Relaxed structures from a DFT study of Al at the coincidence interface of Ru(0001) with Ti(0001)

They can include metastable forms and reference structures, such as a clean host or a free molecule. Learned potentials proposed many of the starting structures, and made any amorphous part.

A periodic cell (AlRu95Ti52), relaxed in r2SCAN with the first 29 atoms held:
148
Lattice="10.8168 0 0 -5.4084 9.3676 0 -5.4084 3.1225 21.8611" pbc="T T T"
Ti -4.581 6.018 18.827
Ti 5.49 3.174 18.908
Ti -2.504 3.744 18.884
Ti 0.239 4.628 18.886
Ti 3.228 5.356 18.884
Ti -1.746 6.794 18.908
Ti 1.175 7.486 18.897
Ti -6.671 8.085 18.908
Ti -3.651 8.953 18.884
Ti -0.779 9.666 18.897
Ti -8.731 10.269 18.897
Ti -5.787 10.888 18.886
Ti -2.787 11.906 18.886
Ru 3.575 4.398 21.034
Ru -4.574 4.484 21.018
Ru -1.848 4.523 21.034
Ru -5.912 6.779 21.018
Ru -3.257 6.791 21.018
Ru -0.455 6.775 21.002
Ru 2.245 6.794 21.012
Ru -4.653 9.132 21.034
Ru -1.913 9.085 21.012
Ru 0.827 9.14 21.046
Ru -7.3 9.213 21.002
Ru -0.58 11.433 21.002
Ru -8.667 11.541 21.012
Ru 0.93 4.431 21.095
Ru -3.303 11.407 21.095
Ru -5.962 11.584 21.095
Ru -0.525 2.117 1.322
Ru 2.182 2.121 1.317
Ru 4.905 2.12 1.347
Ru 7.612 2.128 1.345
Ru 3.546 4.444 1.313
Ru -1.868 4.48 1.309
Ru 0.827 4.463 1.318
Ru 6.253 4.46 1.31
Ru -3.236 6.819 1.315
Ru -0.537 6.823 1.342
Ru 4.874 6.787 1.31
Ru -4.605 9.142 1.308
Ru 3.525 9.127 1.339
Ru -1.894 9.16 1.348
Ru 2.177 6.78 1.355
Ru 0.826 9.144 1.367
Ru 0.827 1.344 3.437
Ru 8.951 1.342 3.443
Ru 3.53 1.356 3.43
Ru 6.243 1.353 3.448
Ru -0.523 3.683 3.438
Ru 2.179 3.683 3.435
Ru 4.888 3.685 3.432
Ru 7.599 3.69 3.432
Ru -1.887 6.023 3.422
Ru 0.827 6.016 3.434
Ru 3.531 6.015 3.437
Ru 6.237 6.028 3.438
Ru -3.243 8.369 3.422
Ru 2.187 8.354 3.448
Ru 4.885 8.364 3.429
Ru -0.534 8.368 3.47
Ru -0.522 2.127 5.594
Ru 2.183 2.126 5.594
Ru 4.878 2.114 5.596
Ru 7.585 2.12 5.597
Ru -1.875 4.459 5.586
Ru 0.831 4.471 5.596
Ru 3.524 4.469 5.585
Ru 6.233 4.459 5.566
Ru -3.214 6.812 5.57
Ru -0.512 6.802 5.558
Ru 2.177 6.816 5.604
Ru 4.881 6.819 5.569
Ru 0.832 9.149 5.562
Ru -4.574 9.159 5.584
Ru -1.872 9.159 5.559
Ru 3.531 9.159 5.594
Ru 0.831 1.347 7.706
Ru 3.535 1.341 7.718
Ru -1.885 1.365 7.716
Ru 6.222 1.359 7.723
Ru -3.247 3.683 7.679
Ru -0.527 3.69 7.708
Ru 2.184 3.69 7.706
Ru 4.868 3.681 7.677
Ru -4.579 6.033 7.656
Ru -1.868 6.011 7.676
Ru 0.858 6.037 7.733
Ru 3.542 6.05 7.687
Al -0.514 8.346 7.747
Ru -5.923 8.397 7.674
Ru -3.216 8.353 7.68
Ru 2.202 8.377 7.729
Ru -1.918 4.402 9.849
Ru 6.138 4.512 9.797
Ru -3.204 6.726 9.762
Ru 4.961 6.891 9.802
Ru -4.497 9.162 9.843
Ru -0.495 2.141 9.879
Ru 4.828 2.148 9.879
Ru 2.161 2.152 9.863
Ru 7.525 2.152 9.882
Ru 0.834 4.425 9.862
Ru 3.499 4.523 9.858
Ru 2.239 6.849 9.889
Ru -1.832 9.086 9.933
Ru 0.825 9.144 9.896
Ru 3.587 9.208 9.867
Ru -0.502 6.71 9.969
Ti -2.009 2.091 11.975
Ti 3.827 3.529 12.011
Ti -4 4.231 12.003
Ti -1.21 5.107 12.006
Ti 1.593 5.718 11.989
Ti 4.452 6.341 12.002
Ti -3.384 7.323 11.998
Ti -0.428 7.98 11.989
Ti 2.435 8.604 11.969
Ti -5.51 9.289 11.998
Ti -2.519 10.144 11.971
Ti 0.466 10.759 11.986
Ti 0.844 2.859 12.066
Ti 2.519 2.402 14.329
Ti 5.417 3.115 14.288
Ti -2.46 3.796 14.303
Ti 0.393 4.559 14.328
Ti 3.28 5.252 14.31
Ti -4.586 5.99 14.26
Ti -1.685 6.704 14.293
Ti 1.245 7.428 14.288
Ti -6.664 8.138 14.28
Ti -3.74 8.913 14.299
Ti -0.843 9.604 14.293
Ti 2.088 10.314 14.275
Ti -5.822 11.008 14.323
Ti 0.83 2.882 16.628
Ti 3.791 3.615 16.587
Ti -4.136 4.317 16.561
Ti -1.287 5.077 16.586
Ti 1.65 5.754 16.606
Ti -6.264 6.464 16.562
Ti -3.338 7.231 16.561
Ti -0.433 7.927 16.605
Ti 2.496 8.639 16.605
Ti -5.424 9.316 16.582
Ti -2.504 10.102 16.601
Ti 0.421 10.815 16.606
Ti -7.477 11.522 16.603

A periodic cell (AlRu95Ti52), relaxed in r2SCAN with the first 29 atoms held:
148
Lattice="10.8168 0 0 -5.4084 9.3676 0 -5.4084 3.1225 21.8611" pbc="T T T"
Ti -4.581 6.018 18.827
Ti 5.49 3.174 18.908
Ti -2.504 3.744 18.884
Ti 0.239 4.628 18.886
Ti 3.228 5.356 18.884
Ti -1.746 6.794 18.908
Ti 1.175 7.486 18.897
Ti -6.671 8.085 18.908
Ti -3.651 8.953 18.884
Ti -0.779 9.666 18.897
Ti -8.731 10.269 18.897
Ti -5.787 10.888 18.886
Ti -2.787 11.906 18.886
Ru 3.575 4.398 21.034
Ru -4.574 4.484 21.018
Ru -1.848 4.523 21.034
Ru -5.912 6.779 21.018
Ru -3.257 6.791 21.018
Ru -0.455 6.775 21.002
Ru 2.245 6.794 21.012
Ru -4.653 9.132 21.034
Ru -1.913 9.085 21.012
Ru 0.827 9.14 21.046
Ru -7.3 9.213 21.002
Ru -0.58 11.433 21.002
Ru -8.667 11.541 21.012
Ru 0.93 4.431 21.095
Ru -3.303 11.407 21.095
Ru -5.962 11.584 21.095
Ru -0.525 2.111 1.322
Ru 2.185 2.116 1.317
Ru 4.908 2.118 1.338
Ru 7.616 2.124 1.349
Ru 3.548 4.44 1.312
Ru -1.867 4.478 1.32
Ru 0.829 4.46 1.317
Ru 6.256 4.458 1.306
Ru -3.235 6.816 1.31
Ru -0.535 6.817 1.341
Ru 2.179 6.773 1.344
Ru 4.876 6.784 1.306
Ru -4.603 9.139 1.321
Ru 3.527 9.125 1.341
Ru -1.894 9.155 1.35
Ru 0.829 9.143 1.371
Ru 0.835 1.335 3.426
Ru 3.533 1.345 3.436
Ru 6.244 1.342 3.45
Ru -0.52 3.681 3.422
Ru 2.184 3.677 3.437
Ru 4.891 3.682 3.432
Ru 7.601 3.689 3.428
Ru -1.877 6.018 3.432
Ru 0.827 6.013 3.438
Ru 3.538 6.006 3.437
Ru 6.239 6.02 3.437
Ru 2.183 8.349 3.444
Ru -3.238 8.364 3.436
Ru 4.891 8.354 3.424
Ru 8.953 1.335 3.456
Ru -0.53 8.363 3.457
Ru -0.515 2.114 5.559
Ru 2.187 2.114 5.591
Ru 4.882 2.107 5.591
Ru 7.596 2.11 5.565
Ru -1.867 4.445 5.593
Ru 0.83 4.46 5.589
Ru 3.528 4.459 5.589
Ru 6.238 4.455 5.57
Ru -3.211 6.799 5.569
Ru -0.506 6.795 5.588
Ru 2.185 6.807 5.594
Ru 4.888 6.811 5.572
Ru -4.572 9.148 5.59
Ru -1.866 9.143 5.59
Ru 0.84 9.144 5.591
Ru 3.535 9.154 5.558
Ru 0.852 1.328 7.708
Ru 3.535 1.317 7.716
Ru 6.218 1.33 7.723
Ru -3.247 3.685 7.69
Ru -0.518 3.684 7.706
Ru 2.187 3.686 7.702
Ru 4.871 3.673 7.678
Ru -4.571 6.027 7.658
Ru -1.85 6.001 7.676
Ru 0.863 6.026 7.709
Ru 3.549 6.042 7.681
Ru -3.207 8.346 7.683
Ru -0.511 8.346 7.711
Ru -5.917 8.39 7.688
Ru 2.188 8.385 7.717
Al -1.869 1.386 7.779
Ru 2.189 2.144 9.849
Ru -1.899 4.393 9.837
Ru 6.143 4.497 9.784
Ru -3.182 6.702 9.796
Ru 4.974 6.882 9.795
Ru 0.822 9.141 9.836
Ru 4.815 2.134 9.868
Ru 0.836 4.446 9.855
Ru 3.504 4.524 9.858
Ru -0.483 6.743 9.87
Ru 2.242 6.855 9.874
Ru -1.858 9.066 9.892
Ru -4.494 9.16 9.858
Ru 3.563 9.23 9.925
Ru -0.454 2.143 9.984
Ru 7.498 2.133 9.976
Ti -2.018 2.12 11.986
Ti 0.811 2.88 12.048
Ti 3.811 3.556 12.009
Ti -4.012 4.275 11.996
Ti -1.26 5.162 11.993
Ti 1.56 5.737 11.972
Ti 4.419 6.375 11.991
Ti -3.394 7.38 12.006
Ti -0.449 8.014 11.989
Ti 2.425 8.607 11.982
Ti -5.526 9.304 12.013
Ti -2.509 10.183 11.98
Ti 0.465 10.791 11.996
Ti 2.497 2.431 14.327
Ti 5.409 3.142 14.286
Ti -2.478 3.831 14.311
Ti 0.377 4.579 14.323
Ti 3.267 5.285 14.302
Ti -4.603 6.018 14.257
Ti -1.693 6.74 14.281
Ti 1.222 7.449 14.279
Ti -6.674 8.158 14.287
Ti -3.747 8.947 14.309
Ti -0.853 9.631 14.284
Ti 2.072 10.332 14.293
Ti -5.825 11.039 14.344
Ti 0.822 2.899 16.627
Ti 3.783 3.632 16.584
Ti -4.147 4.331 16.561
Ti -1.292 5.093 16.582
Ti 1.644 5.768 16.604
Ti -6.268 6.476 16.563
Ti -3.344 7.243 16.56
Ti -0.438 7.941 16.607
Ti 2.488 8.647 16.606
Ti -5.429 9.328 16.586
Ti -2.511 10.12 16.606
Ti 0.413 10.829 16.609
Ti -7.485 11.534 16.602

A periodic cell (AlRu95Ti52), relaxed in r2SCAN with the first 29 atoms held:
148
Lattice="10.8168 0 0 -5.4084 9.3676 0 -5.4084 3.1225 21.8611" pbc="T T T"
Ti -4.581 6.018 18.827
Ti 5.49 3.174 18.908
Ti -2.504 3.744 18.884
Ti 0.239 4.628 18.886
Ti 3.228 5.356 18.884
Ti -1.746 6.794 18.908
Ti 1.175 7.486 18.897
Ti -6.671 8.085 18.908
Ti -3.651 8.953 18.884
Ti -0.779 9.666 18.897
Ti -8.731 10.269 18.897
Ti -5.787 10.888 18.886
Ti -2.787 11.906 18.886
Ru 3.575 4.398 21.034
Ru -4.574 4.484 21.018
Ru -1.848 4.523 21.034
Ru -5.912 6.779 21.018
Ru -3.257 6.791 21.018
Ru -0.455 6.775 21.002
Ru 2.245 6.794 21.012
Ru -4.653 9.132 21.034
Ru -1.913 9.085 21.012
Ru 0.827 9.14 21.046
Ru -7.3 9.213 21.002
Ru -0.58 11.433 21.002
Ru -8.667 11.541 21.012
Ru 0.93 4.431 21.095
Ru -3.303 11.407 21.095
Ru -5.962 11.584 21.095
Ru -0.526 2.112 1.323
Ru 2.178 2.113 1.323
Ru 4.904 2.118 1.338
Ru 7.608 2.125 1.346
Ru 3.544 4.439 1.308
Ru -1.872 4.479 1.307
Ru 0.822 4.458 1.33
Ru 6.25 4.455 1.311
Ru -3.24 6.814 1.306
Ru -0.538 6.817 1.342
Ru 2.173 6.774 1.349
Ru 4.871 6.782 1.306
Ru -4.606 9.142 1.312
Ru 3.522 9.122 1.35
Ru 0.826 9.14 1.364
Ru -1.899 9.155 1.355
Ru 3.529 1.341 3.431
Ru 8.94 1.332 3.432
Ru -0.531 3.682 3.428
Ru 2.175 3.68 3.427
Ru 4.883 3.681 3.434
Ru 7.591 3.685 3.436
Ru -1.888 6.019 3.429
Ru 0.817 6.01 3.442
Ru 3.529 6.006 3.433
Ru 6.231 6.017 3.441
Ru -3.241 8.363 3.427
Ru 4.878 8.353 3.424
Ru 0.821 1.333 3.452
Ru 6.236 1.343 3.456
Ru -0.539 8.362 3.457
Ru 2.179 8.351 3.458
Ru -0.531 2.116 5.558
Ru 2.173 2.113 5.554
Ru 4.868 2.107 5.592
Ru 7.579 2.111 5.594
Ru 6.222 4.449 5.575
Ru -1.879 4.45 5.588
Ru 0.823 4.453 5.596
Ru 3.513 4.457 5.586
Ru -3.224 6.799 5.57
Ru -0.52 6.794 5.589
Ru 2.173 6.803 5.596
Ru 4.872 6.807 5.569
Ru -4.577 9.148 5.556
Ru -1.88 9.139 5.597
Ru 0.821 9.14 5.586
Ru 3.529 9.158 5.595
Ru 3.518 1.303 7.713
Ru 6.211 1.339 7.717
Ru -1.916 1.352 7.718
Al 0.814 1.354 7.745
Ru -3.261 3.678 7.686
Ru -0.538 3.688 7.71
Ru 2.17 3.683 7.715
Ru 4.849 3.666 7.682
Ru -4.593 6.019 7.665
Ru -1.866 6.006 7.677
Ru 0.84 6.019 7.715
Ru 3.53 6.036 7.682
Ru -3.212 8.334 7.694
Ru -0.521 8.344 7.717
Ru -5.943 8.392 7.675
Ru 2.188 8.374 7.712
Ru -1.918 4.404 9.847
Ru 6.113 4.487 9.815
Ru -3.214 6.692 9.785
Ru 4.941 6.884 9.778
Ru 0.829 9.138 9.84
Ru -0.521 2.113 9.942
Ru 4.817 2.109 9.857
Ru 7.498 2.151 9.877
Ru 0.803 4.436 9.87
Ru 3.473 4.515 9.853
Ru -0.498 6.74 9.885
Ru 2.225 6.846 9.894
Ru -1.86 9.065 9.884
Ru -4.503 9.168 9.903
Ru 3.556 9.199 9.871
Ru 2.181 2.134 9.968
Ti -1.958 2.134 11.951
Ti 3.89 3.559 11.998
Ti -3.958 4.287 12.008
Ti -1.218 5.17 11.999
Ti 1.605 5.743 11.984
Ti 4.485 6.356 11.988
Ti -3.337 7.409 11.989
Ti -0.399 8.014 11.99
Ti 2.461 8.606 11.995
Ti -5.489 9.303 12.007
Ti -2.448 10.213 12.005
Ti 0.526 10.802 11.979
Ti 0.886 2.896 12.063
Ti 5.44 3.146 14.283
Ti -2.436 3.822 14.308
Ti 0.406 4.585 14.329
Ti 3.305 5.279 14.3
Ti -4.553 6.025 14.253
Ti -1.662 6.75 14.278
Ti 1.257 7.454 14.29
Ti -6.63 8.153 14.282
Ti -3.702 8.951 14.311
Ti -0.8 9.638 14.281
Ti 2.129 10.346 14.271
Ti -5.793 11.039 14.336
Ti 2.536 2.449 14.351
Ti 0.835 2.897 16.63
Ti 3.807 3.635 16.587
Ti -4.124 4.333 16.561
Ti -1.275 5.096 16.582
Ti 1.665 5.765 16.602
Ti -6.248 6.477 16.559
Ti -3.329 7.243 16.561
Ti -0.423 7.944 16.608
Ti 2.51 8.651 16.604
Ti -5.411 9.333 16.578
Ti -2.484 10.118 16.607
Ti 0.436 10.83 16.605
Ti -7.463 11.536 16.6

A periodic cell (AlRu95Ti52), relaxed in r2SCAN with the first 29 atoms held:
148
Lattice="10.8168 0 0 -5.4084 9.3676 0 -5.4084 3.1225 21.8611" pbc="T T T"
Ti -4.581 6.018 18.827
Ti 5.49 3.174 18.908
Ti -2.504 3.744 18.884
Ti 0.239 4.628 18.886
Ti 3.228 5.356 18.884
Ti -1.746 6.794 18.908
Ti 1.175 7.486 18.897
Ti -6.671 8.085 18.908
Ti -3.651 8.953 18.884
Ti -0.779 9.666 18.897
Ti -8.731 10.269 18.897
Ti -5.787 10.888 18.886
Ti -2.787 11.906 18.886
Ru 3.575 4.398 21.034
Ru -4.574 4.484 21.018
Ru -1.848 4.523 21.034
Ru -5.912 6.779 21.018
Ru -3.257 6.791 21.018
Ru -0.455 6.775 21.002
Ru 2.245 6.794 21.012
Ru -4.653 9.132 21.034
Ru -1.913 9.085 21.012
Ru 0.827 9.14 21.046
Ru -7.3 9.213 21.002
Ru -0.58 11.433 21.002
Ru -8.667 11.541 21.012
Ru 0.93 4.431 21.095
Ru -3.303 11.407 21.095
Ru -5.962 11.584 21.095
Ru -0.522 2.103 1.332
Ru 2.185 2.108 1.32
Ru 4.907 2.11 1.341
Ru 7.615 2.116 1.345
Ru 3.547 4.431 1.311
Ru 6.257 4.447 1.308
Ru -1.866 4.47 1.308
Ru 0.828 4.452 1.32
Ru -3.235 6.806 1.311
Ru -0.535 6.809 1.339
Ru 2.18 6.765 1.348
Ru 4.876 6.776 1.309
Ru -4.603 9.128 1.309
Ru -1.894 9.148 1.347
Ru 3.525 9.112 1.339
Ru 0.828 9.133 1.361
Ru 0.832 1.318 3.433
Ru 3.535 1.329 3.434
Ru 6.245 1.328 3.45
Ru 8.952 1.318 3.438
Ru -0.521 3.662 3.432
Ru 2.184 3.661 3.438
Ru 4.892 3.667 3.432
Ru 7.602 3.668 3.438
Ru -1.878 6.005 3.425
Ru 0.827 5.999 3.435
Ru 3.538 5.991 3.438
Ru 6.241 6.003 3.438
Ru -3.235 8.346 3.429
Ru 4.889 8.34 3.434
Ru -0.531 8.347 3.455
Ru 2.186 8.334 3.45
Ru -0.517 2.092 5.599
Ru 2.19 2.098 5.578
Ru 4.882 2.083 5.592
Ru 7.586 2.095 5.582
Ru -1.87 4.43 5.58
Ru 0.84 4.437 5.579
Ru 3.524 4.432 5.591
Ru 6.243 4.425 5.572
Ru -3.207 6.775 5.574
Ru -0.507 6.773 5.592
Ru 2.184 6.784 5.597
Ru 4.89 6.789 5.575
Ru -4.569 9.116 5.574
Ru -1.868 9.119 5.596
Ru 0.836 9.122 5.589
Ru 3.538 9.122 5.577
Ru -1.894 1.321 7.689
Ru 0.848 1.293 7.684
Ru 3.529 1.288 7.705
Ru 6.228 1.315 7.707
Ru -3.23 3.636 7.698
Ru 4.868 3.64 7.673
Ru -0.51 3.656 7.679
Ru 2.18 3.65 7.719
Ru -4.564 5.986 7.656
Ru -1.843 5.973 7.68
Ru 0.86 5.994 7.703
Ru 3.548 6.008 7.68
Ru -3.206 8.313 7.678
Ru -0.508 8.319 7.724
Ru -5.917 8.358 7.685
Ru 2.203 8.352 7.705
Al -0.496 2.044 9.766
Ru 6.166 4.428 9.767
Ru 3.496 4.482 9.849
Ru -3.177 6.643 9.825
Ru 4.983 6.817 9.773
Ru 0.84 9.121 9.835
Ru 2.188 2.097 9.883
Ru 4.811 2.088 9.874
Ru 7.519 2.093 9.928
Ru -1.889 4.353 9.88
Ru 0.84 4.432 9.908
Ru -0.48 6.711 9.864
Ru 2.247 6.828 9.883
Ru -4.478 9.057 9.866
Ru -1.858 9.057 9.876
Ru 3.586 9.135 9.904
Ti -2.107 2.227 12.033
Ti 0.854 3.025 12.026
Ti 3.819 3.617 12.021
Ti -4.036 4.41 12.009
Ti -1.282 5.231 12.011
Ti 1.553 5.832 11.999
Ti 4.399 6.499 11.993
Ti -3.391 7.454 12.014
Ti -0.452 8.062 11.973
Ti 2.403 8.72 11.999
Ti -5.5 9.468 11.968
Ti -2.497 10.24 11.993
Ti 0.45 10.857 12.015
Ti 2.48 2.484 14.325
Ti 5.412 3.198 14.288
Ti -2.494 3.903 14.324
Ti 0.371 4.641 14.333
Ti 3.265 5.344 14.302
Ti -4.604 6.075 14.264
Ti -1.694 6.81 14.283
Ti 1.219 7.519 14.282
Ti -6.673 8.247 14.275
Ti -3.769 8.997 14.309
Ti -0.862 9.682 14.28
Ti 2.066 10.389 14.32
Ti -5.827 11.116 14.312
Ti 0.816 2.918 16.625
Ti 3.779 3.661 16.579
Ti -4.151 4.356 16.569
Ti -1.298 5.127 16.587
Ti 1.641 5.793 16.607
Ti -6.271 6.515 16.556
Ti -3.348 7.273 16.564
Ti -0.439 7.971 16.608
Ti 2.491 8.665 16.613
Ti -5.444 9.368 16.575
Ti -2.513 10.146 16.607
Ti 0.403 10.858 16.611
Ti -7.475 11.569 16.601

A periodic cell (AlRu95Ti52), relaxed in r2SCAN with the first 29 atoms held:
148
Lattice="10.8168 0 0 -5.4084 9.3676 0 -5.4084 3.1225 21.8611" pbc="T T T"
Ti -4.581 6.018 18.827
Ti 5.49 3.174 18.908
Ti -2.504 3.744 18.884
Ti 0.239 4.628 18.886
Ti 3.228 5.356 18.884
Ti -1.746 6.794 18.908
Ti 1.175 7.486 18.897
Ti -6.671 8.085 18.908
Ti -3.651 8.953 18.884
Ti -0.779 9.666 18.897
Ti -8.731 10.269 18.897
Ti -5.787 10.888 18.886
Ti -2.787 11.906 18.886
Ru 3.575 4.398 21.034
Ru -4.574 4.484 21.018
Ru -1.848 4.523 21.034
Ru -5.912 6.779 21.018
Ru -3.257 6.791 21.018
Ru -0.455 6.775 21.002
Ru 2.245 6.794 21.012
Ru -4.653 9.132 21.034
Ru -1.913 9.085 21.012
Ru 0.827 9.14 21.046
Ru -7.3 9.213 21.002
Ru -0.58 11.433 21.002
Ru -8.667 11.541 21.012
Ru 0.93 4.431 21.095
Ru -3.303 11.407 21.095
Ru -5.962 11.584 21.095
Ru -0.526 2.115 1.33
Ru 2.184 2.116 1.318
Ru 4.905 2.116 1.342
Ru 7.611 2.125 1.345
Ru 3.545 4.439 1.308
Ru -1.867 4.478 1.313
Ru 0.824 4.459 1.322
Ru 6.254 4.454 1.306
Ru -3.237 6.814 1.319
Ru -0.537 6.815 1.343
Ru 4.876 6.788 1.31
Ru -4.607 9.136 1.314
Ru 3.524 9.12 1.343
Ru -1.896 9.157 1.346
Ru 2.176 6.776 1.355
Ru 0.826 9.142 1.361
Ru 0.827 1.342 3.426
Ru 3.53 1.344 3.444
Ru 8.949 1.341 3.431
Ru -0.524 3.675 3.439
Ru 2.179 3.676 3.434
Ru 4.887 3.679 3.428
Ru 7.597 3.684 3.435
Ru -1.882 6.02 3.433
Ru 0.823 6.013 3.443
Ru 3.53 6.005 3.422
Ru 6.24 6.016 3.425
Ru 2.179 8.35 3.447
Ru -3.235 8.363 3.427
Ru 4.884 8.357 3.449
Ru 6.241 1.344 3.46
Ru -0.536 8.364 3.455
Ru 4.884 6.801 5.539
Ru -4.574 9.149 5.548
Ru -0.525 2.11 5.602
Ru 2.174 2.116 5.594
Ru 4.874 2.11 5.595
Ru 7.588 2.115 5.599
Ru -1.875 4.449 5.586
Ru 6.23 4.449 5.569
Ru 0.828 4.457 5.59
Ru 3.523 4.461 5.585
Ru -3.221 6.801 5.574
Ru -0.513 6.798 5.589
Ru 2.187 6.808 5.599
Ru -1.873 9.138 5.597
Ru 0.827 9.142 5.589
Ru 3.529 9.152 5.557
Ru 0.825 1.344 7.722
Ru 3.521 1.317 7.717
Ru 6.22 1.342 7.723
Ru -1.898 1.374 7.734
Ru -3.252 3.683 7.687
Ru -0.526 3.678 7.708
Ru 2.182 3.687 7.697
Ru 4.866 3.673 7.678
Ru -4.562 6.012 7.666
Ru -1.857 6.007 7.679
Ru 0.853 6.026 7.709
Ru 3.529 6.044 7.686
Ru -3.207 8.336 7.701
Al -5.93 8.425 7.682
Ru -0.516 8.352 7.715
Ru 2.173 8.372 7.715
Ru 3.494 4.516 9.843
Ru 6.13 4.504 9.803
Ru -3.19 6.701 9.802
Ru 4.959 6.953 9.762
Ru 0.833 9.15 9.844
Ru -0.486 2.14 9.873
Ru 4.821 2.13 9.879
Ru 2.167 2.165 9.859
Ru 7.509 2.164 9.889
Ru -1.899 4.401 9.857
Ru 0.822 4.436 9.871
Ru -0.489 6.744 9.879
Ru 2.237 6.855 9.884
Ru -1.841 9.075 9.885
Ru -4.465 9.164 9.933
Ru 3.579 9.191 9.925
Ti 4.47 6.339 11.936
Ti -2.008 2.113 11.972
Ti 3.835 3.56 12.008
Ti -3.983 4.273 12.005
Ti -1.235 5.164 12.009
Ti 1.588 5.747 11.976
Ti -3.359 7.385 12.029
Ti -0.426 8.008 11.989
Ti 2.436 8.622 11.986
Ti -5.488 9.342 12.012
Ti -2.497 10.198 11.978
Ti 0.473 10.79 11.992
Ti 0.835 2.906 12.064
Ti 2.515 2.434 14.324
Ti 5.422 3.136 14.289
Ti -2.455 3.819 14.305
Ti 0.399 4.584 14.332
Ti 3.289 5.29 14.295
Ti -4.59 6.015 14.252
Ti -1.673 6.733 14.291
Ti 1.239 7.452 14.284
Ti -6.645 8.146 14.28
Ti -3.721 8.955 14.327
Ti -0.841 9.628 14.279
Ti 2.092 10.341 14.28
Ti -5.822 11.037 14.327
Ti 0.833 2.891 16.63
Ti 3.791 3.634 16.582
Ti -4.133 4.33 16.559
Ti -1.284 5.09 16.585
Ti 1.656 5.768 16.602
Ti -6.257 6.479 16.555
Ti -3.338 7.241 16.563
Ti -0.431 7.943 16.607
Ti 2.503 8.646 16.603
Ti -5.427 9.329 16.579
Ti -2.493 10.123 16.609
Ti 0.424 10.826 16.608
Ti -7.475 11.538 16.603

A periodic cell (AlRu95Ti52), relaxed in r2SCAN with the first 29 atoms held:
148
Lattice="10.8168 0 0 -5.4084 9.3676 0 -5.4084 3.1225 21.8611" pbc="T T T"
Ti -4.581 6.018 18.827
Ti 5.49 3.174 18.908
Ti -2.504 3.744 18.884
Ti 0.239 4.628 18.886
Ti 3.228 5.356 18.884
Ti -1.746 6.794 18.908
Ti 1.175 7.486 18.897
Ti -6.671 8.085 18.908
Ti -3.651 8.953 18.884
Ti -0.779 9.666 18.897
Ti -8.731 10.269 18.897
Ti -5.787 10.888 18.886
Ti -2.787 11.906 18.886
Ru 3.575 4.398 21.034
Ru -4.574 4.484 21.018
Ru -1.848 4.523 21.034
Ru -5.912 6.779 21.018
Ru -3.257 6.791 21.018
Ru -0.455 6.775 21.002
Ru 2.245 6.794 21.012
Ru -4.653 9.132 21.034
Ru -1.913 9.085 21.012
Ru 0.827 9.14 21.046
Ru -7.3 9.213 21.002
Ru -0.58 11.433 21.002
Ru -8.667 11.541 21.012
Ru 0.93 4.431 21.095
Ru -3.303 11.407 21.095
Ru -5.962 11.584 21.095
Ru -0.527 2.115 1.329
Ru 2.18 2.116 1.323
Ru 3.542 4.441 1.31
Ru -1.873 4.48 1.311
Ru 0.825 4.461 1.317
Ru 6.255 4.456 1.311
Ru -3.24 6.818 1.318
Ru -0.539 6.821 1.337
Ru 2.174 6.777 1.349
Ru 4.871 6.787 1.306
Ru -4.606 9.141 1.312
Ru 3.521 9.123 1.339
Ru -1.899 9.16 1.349
Ru 4.901 2.12 1.35
Ru 7.608 2.131 1.35
Ru 0.825 9.143 1.36
Ru 0.821 1.34 3.437
Ru 3.526 1.348 3.442
Ru 6.235 1.344 3.449
Ru 8.947 1.337 3.433
Ru -0.525 3.679 3.423
Ru 2.175 3.681 3.435
Ru 4.879 3.682 3.423
Ru -1.887 6.027 3.418
Ru 0.819 6.017 3.439
Ru 3.527 6.011 3.438
Ru 6.231 6.028 3.428
Ru -3.244 8.367 3.438
Ru 4.88 8.36 3.427
Ru 7.59 3.688 3.453
Ru -0.538 8.367 3.453
Ru 2.178 8.353 3.459
Ru 6.221 4.455 5.542
Ru -0.534 2.123 5.597
Ru 2.174 2.124 5.588
Ru 4.876 2.117 5.6
Ru 7.577 2.125 5.563
Ru -1.877 4.456 5.551
Ru 0.821 4.461 5.592
Ru 3.521 4.457 5.594
Ru -3.227 6.797 5.571
Ru -0.52 6.803 5.585
Ru 2.172 6.807 5.598
Ru 4.876 6.815 5.569
Ru -1.876 9.146 5.593
Ru 0.821 9.149 5.588
Ru -4.581 9.154 5.581
Ru 3.523 9.161 5.59
Ru 0.819 1.34 7.7
Ru 3.513 1.319 7.713
Ru 6.206 1.339 7.731
Ru -1.89 1.358 7.719
Al -3.269 3.694 7.737
Ru -0.528 3.675 7.71
Ru 2.162 3.684 7.704
Ru 4.848 3.661 7.711
Ru -4.591 6.032 7.668
Ru -1.869 6.025 7.67
Ru 0.838 6.03 7.712
Ru 3.532 6.043 7.686
Ru -3.228 8.348 7.679
Ru -5.94 8.398 7.664
Ru -0.524 8.35 7.708
Ru 2.18 8.381 7.714
Ru -3.223 6.713 9.774
Ru 4.928 6.903 9.78
Ru 0.811 9.135 9.835
Ru -4.52 9.157 9.85
Ru -0.501 2.131 9.874
Ru 2.143 2.143 9.878
Ru 4.798 2.113 9.872
Ru -1.957 4.393 9.882
Ru 0.796 4.438 9.861
Ru 3.441 4.515 9.851
Ru 6.061 4.527 9.901
Ru -0.513 6.751 9.872
Ru 2.221 6.854 9.891
Ru -1.875 9.068 9.881
Ru 3.557 9.207 9.864
Ru 7.484 2.159 9.965
Ti -1.978 2.091 11.981
Ti 3.886 3.538 12
Ti -3.942 4.232 12.007
Ti -1.195 5.132 11.976
Ti 1.607 5.725 11.983
Ti 4.491 6.332 11.984
Ti -3.335 7.367 11.993
Ti -0.401 7.994 11.992
Ti 2.465 8.593 11.984
Ti -5.483 9.306 12.001
Ti -2.466 10.178 11.979
Ti 0.513 10.769 11.996
Ti 0.875 2.875 12.061
Ti 2.539 2.421 14.33
Ti 5.442 3.122 14.294
Ti -2.428 3.814 14.317
Ti 0.41 4.563 14.33
Ti 3.304 5.266 14.302
Ti -4.568 6.006 14.273
Ti -1.659 6.722 14.278
Ti 1.26 7.443 14.283
Ti -6.636 8.137 14.276
Ti -3.71 8.933 14.302
Ti -0.818 9.615 14.281
Ti 2.118 10.322 14.286
Ti -5.79 11.02 14.33
Ti 0.838 2.888 16.63
Ti 3.8 3.625 16.584
Ti -4.125 4.32 16.556
Ti -1.278 5.088 16.581
Ti 1.66 5.759 16.604
Ti -6.259 6.47 16.562
Ti -3.327 7.237 16.557
Ti -0.424 7.934 16.609
Ti 2.508 8.641 16.607
Ti -5.414 9.319 16.579
Ti -2.493 10.111 16.604
Ti 0.429 10.818 16.61
Ti -7.463 11.531 16.604
